Q: What does r²SCAN+U give for CsWP$_2$O$_8$ (C2/m)?
A: The field gradient Vzz (P) is -5.41 ×10²¹ V/m² and the field gradient's asymmetry (P) is 0.08.